Simulation summary

| Crystal | Space group | System | Functional | Remark | Calculated band-gap shrinkage [eV] | ΔEv relative to the perfect crystal [eV] | ΔEc relative to the perfect crystal (positive = higher in energy) [eV] |
|---|---|---|---|---|---|---|---|
| silicon carbide | P63mc, no. 186 | SSSF (4,2) on (0001), 6H polytype, Zhdanov numbers counted towards the Si face, repeated every 45 Å | r2SCAN | not checked against measurements; a shift away from the gap comes only from the repetition | 0.194 | -0.005 | -0.199 |